Calculated properties

HSE06 hybrid DFT run on antifluorite Mg2C(111) surface, 9.4-Å-thick slab finished: surface energy = 0.95 J/m²
MS-PBEl run on Si3C (space group Cmcm), (001) surface, 5.0 Å film (remark: doubtful: it includes the strain energy of another functional's geometry) finished: surface energy = 1.57 J/m²
PET-MAD-S 1.6 (machine-learned potential) run on β-SrHN(010) surface, 5.8-Å-thick slab finished: surface energy = 0.96 J/m²
DFT-LDA run on Mg6Si2N (space group Fm-3m), (111) surface, 9.8 Å film (remark: doubtful: it includes the strain energy of another functional's geometry) finished: surface energy = 0.86 J/m²
MACE-MPA-0 (machine-learned potential) run on tetragonal Co4PdAl5(110) surface (space group P4/mmm), 7.9-Å-thick slab finished: surface energy = 1.83 J/m²
rVV10 run on tetragonal Mg3RhAg2(110) surface (space group P4/mmm), 11.2-Å-thick slab (remark: doubtful: it includes the strain energy of another functional's geometry) finished: surface energy = 1.21 J/m²
r2SCAN meta-GGA run on Ti2Zn5Si (space group Pbam), (100) surface, 10.9 Å film finished: surface energy = 1.97 J/m²
HSE06 hybrid DFT run on Y2InSn2 (space group P4/mbm), (100) surface, 3.9 Å film (remark: doubtful: it includes the strain energy of another functional's geometry) finished: surface energy = 0.96 J/m²
r2SCAN+SOC run on tetragonal HfZrMoZn(110) surface (space group P4mm), 4.8-Å-thick slab (remark: doubtful: it includes the strain energy of another functional's geometry) finished: surface energy = 1.91 J/m²
HSE06 hybrid DFT run on tetragonal Ca9In4(101) surface (space group I4/m), 4.9-Å-thick slab (remark: doubtful: it includes the strain energy of another functional's geometry) finished: surface energy = 0.54 J/m²
DFT-LDA run on Ta8Pd (space group I4/mmm), (100) surface, 14.4 Å film (remark: doubtful: it includes the strain energy of another functional's geometry) finished: surface energy = 3.75 J/m²
SG4 run on orthorhombic Pd3Ge(010) surface (space group Pnma), 3.9-Å-thick slab (remark: doubtful: it includes the strain energy of another functional's geometry) finished: surface energy = 1.83 J/m²
r2SCAN+SOC run on hexagonal ScPdP(10-10) surface (space group P-62m), 22.6-Å-thick slab (remark: doubtful: it includes the strain energy of another functional's geometry) finished: surface energy = 1.77 J/m²
r2SCAN meta-GGA run on monoclinic MnRh3Pt(010) surface (space group P2_1/m), 3.8-Å-thick slab (remark: not the ground state; doubtful) finished: surface energy = 2.24 J/m²
r2SCAN meta-GGA run on trigonal La3Bi2Te(11-20) surface (space group P-3m1), 9.2-Å-thick slab finished: surface energy = 0.89 J/m²
HSE06 hybrid DFT run on Au3In2Bi2 (space group C2/m), (110) surface, 8.1 Å film (remark: doubtful: it includes the strain energy of another functional's geometry) finished: surface energy = 0.44 J/m²